SevenNet-l3i5 (machine-learned potential) run on ZrTaSi2Te2 (Imma) (remark: doubtful: it includes the strain energy of another functional's geometry) finished: enthalpy of mixing ΔH_mix from the P4/nmm end members TaSiTe and ZrSiTe = 17.38 meV/atom
SevenNet-l3i5 (machine-learned potential) run on Zr3TaSi4Te4 (I4mm) (remark: doubtful: it includes the strain energy of another functional's geometry) finished: enthalpy of mixing ΔH_mix from the P4/nmm end members TaSiTe and ZrSiTe = 11.43 meV/atom